formula, space group, system, functional, remark, result
In, Im-3m, -, GGA-PBEsol, -, density of states within about 0.2 eV of the Fermi level 0.470 states/eV per atom; mean Fermi velocity 14.89 10⁵ m/s; elastic constant C11 41.72 GPa; elastic constant C12 44.97 GPa; elastic constant C44 10.71 GPa
CaPtCdSn, Amm2, "+3% biaxial strain in the (010) plane, other dimensions held", GGA-PBEsol, -, "density of states within about 0.2 eV of the Fermi level 0.371 states/eV per atom; energy relative to the unstrained cell 17.81 meV/atom; mean in-plane stress, positive in tension 4.122 GPa"
TiFe, Pm-3m, -, DFT-LDA, doubtful, density of states within about 0.2 eV of the Fermi level 0.306 states/eV per atom
Ti2CS2, I4/mmm, "+1% biaxial strain in the (001) plane, other dimensions held", LDA (VWN), doubtful, density of states within about 0.2 eV of the Fermi level 0.297 states/eV per atom
hcp Pd, P6₃/mmc, -, GGA-PBEsol, -, density of states within about 0.2 eV of the Fermi level 2.290 states/eV per atom; mean Fermi velocity 2.530 10⁵ m/s
WS3, Pm-3m, at 4 GPa, GGA-PBE, -, density of states within about 0.2 eV of the Fermi level 0.600 states/eV per atom; mean Fermi velocity 5.628 10⁵ m/s
ScCu₂, P6/mmm, at 3 GPa, vdW-DF-cx, -, density of states within about 0.2 eV of the Fermi level 0.714 states/eV per atom; mean Fermi velocity 4.545 10⁵ m/s
Mn2CoAgSb2, R3m, -, GGA-PBE, -, density of states within about 0.2 eV of the Fermi level 0.341 states/eV per atom; spin polarisation near the Fermi level 69.90 %; largest spin moment on one atom 3.838 μB
Mg₂AuAg, Fm-3m, -1.5% biaxial strain in the (111) plane, revPBE, -, "density of states within about 0.2 eV of the Fermi level 0.273 states/eV per atom; mean Fermi velocity 12.81 10⁵ m/s; mean in-plane stress, positive in tension -2.361 GPa"
Hf₃Ti₃N₄, R32, at 4 GPa, vdW-DF-cx, -, density of states within about 0.2 eV of the Fermi level 0.401 states/eV per atom
gamma-TiAl, P4/mmm, -, PBEsol+SOC, -, density of states within about 0.2 eV of the Fermi level 0.913 states/eV per atom; mean Fermi velocity 3.682 10⁵ m/s
Nb₂PAs, P-6m2, on the lattice of Cr2PAs, GGA-PBE, -, density of states within about 0.2 eV of the Fermi level 0.496 states/eV per atom; mean Fermi velocity 5.483 10⁵ m/s
PtCu₃, Pm-3m, -, optB88-vdW, -, density of states within about 0.2 eV of the Fermi level 0.420 states/eV per atom
PdNb₂Te₆, -, 2D sheet, GGA-PBEsol, -, density of states within about 0.2 eV of the Fermi level 0.305 states/eV per atom
TaSi₂, I4/mmm, -, PBE+SOC, -, density of states within about 0.2 eV of the Fermi level 0.279 states/eV per atom; mean Fermi velocity 7.379 10⁵ m/s
Pt₄CoAl₃, P3m1, -, GGA-PBE, -, density of states within about 0.2 eV of the Fermi level 0.625 states/eV per atom; spin polarisation near the Fermi level -25.28 %; largest spin moment on one atom 1.250 μB
MnFe₂Ni₃, P4/mmm, -, r2SCAN+rVV10, -, density of states within about 0.2 eV of the Fermi level 0.561 states/eV per atom; spin polarisation near the Fermi level -34.27 %; largest spin moment on one atom 3.227 μB
FeNi₃B₄, Cm, -, PW91, -, density of states within about 0.2 eV of the Fermi level 0.372 states/eV per atom; spin polarisation near the Fermi level 22.10 %; largest spin moment on one atom 0.489 μB
PtCo₃CuAl₃, P4mm, -, GGA-PBE, doubtful, density of states within about 0.2 eV of the Fermi level 0.519 states/eV per atom
CoAl, Pm-3m, on the lattice of RhAl, rSCAN, -, density of states within about 0.2 eV of the Fermi level 0.616 states/eV per atom; mean Fermi velocity 4.614 10⁵ m/s; largest spin moment on one atom 0.773 μB
PdCu₅, C2/m, +1.6% biaxial strain in the (010) plane, GGA-PBEsol, -, density of states within about 0.2 eV of the Fermi level 0.333 states/eV per atom
AlB2-type YB₂, -, -, DFT-LDA, -, density of states within about 0.2 eV of the Fermi level 0.329 states/eV per atom; mean Fermi velocity 5.995 10⁵ m/s
LiRu₃S₆, P-3m1, -, PBE+D3(BJ), -, density of states within about 0.2 eV of the Fermi level 1.112 states/eV per atom; spin polarisation near the Fermi level -8.31 %; largest spin moment on one atom 0.370 μB
InBi, P4/nmm, -, DFT-LDA, doubtful, density of states within about 0.2 eV of the Fermi level 0.267 states/eV per atom
Ge₂SbAuTe₅, P3m1, -, r2SCAN meta-GGA, -, density of states within about 0.2 eV of the Fermi level 0.529 states/eV per atom
NbWMo₃, Fmm2, +2% biaxial strain in the (001) plane, r2SCAN meta-GGA, -, density of states within about 0.2 eV of the Fermi level 0.479 states/eV per atom
TaNbO4, Cmmm, -, GGA-PBE, -, density of states within about 0.2 eV of the Fermi level 0.470 states/eV per atom
orthorhombic CuSe₂, -, +0.8% biaxial strain in the (001) plane, GGA-PBEsol, -, "density of states within about 0.2 eV of the Fermi level 0.481 states/eV per atom; energy relative to the unstrained cell 0.889 meV/atom; mean in-plane stress, positive in tension 1.002 GPa"
BiGaPAs, Pmm2, -, PBE+D3(BJ), -, density of states within about 0.2 eV of the Fermi level 0.286 states/eV per atom; mean Fermi velocity 5.117 10⁵ m/s
TaOTe, Pmn21, -, RPBE, -, density of states within about 0.2 eV of the Fermi level 0.604 states/eV per atom
Cd3Al, I4/mmm, at 8 GPa, GGA-PBE, -, density of states within about 0.2 eV of the Fermi level 0.324 states/eV per atom; mean Fermi velocity 14.09 10⁵ m/s
Co2NiPt3, P-3m1, -, GGA-PBE, -, density of states within about 0.2 eV of the Fermi level 1.529 states/eV per atom; spin polarisation near the Fermi level -73.84 %; largest spin moment on one atom 1.988 μB